DFT results

Crystal; Symmetry; System; Functional; Remark; Result
CsCoS2; R3m; on the lattice of CsIrS2; DFT (r2SCAN); -; "hole mass (harmonic mean over directions) 2.398 m_e; shear modulus (Hill average) 34.47 GPa; Young's modulus (Hill average) 82.76 GPa; elastic constant C11 95.55 GPa; elastic constant C12 20.56 GPa"
GeTiO3; Pm-3m; -; mBJ; -; "onset of strong absorption (10 per μm) 3.608 eV; reflectance at 589 nm 23.73 %; refractive index at 589 nm 2.900; extinction coefficient at 589 nm 0.000; refractive index at 193 nm 1.831; extinction coefficient at 193 nm 2.272"
La2Lu2Ge2O; I4/mmm; -; DFT (PBEsol); without LO-TO splitting; highest zone-center phonon 433 cm⁻¹
Tl4SnSe8; R3m; -0.75% uniaxial strain along [0001]; DFT (r2SCAN); -; volume 29.3 Å³ per atom
VNbO5; P4/nmm; +1.5% uniaxial strain along [100]; rev-vdW-DF2; -; "hole mass (harmonic mean over directions) 2.311 m_e; energy relative to the unstrained cell 1.263 meV/atom; uniaxial stress, positive in tension 1.998 GPa"
HfPtSe4; P-1; -; rev-vdW-DF2; -; volume 24.1 Å³ per atom
ordered Ga0.25Al0.75P0.75As0.25; P3m1; -; PBEsol+D3(BJ); -; formation energy -0.42 eV per atom
LaPd4Si; Cmmm; -; DFT (PBEsol); -; volume 17.3 Å³ per atom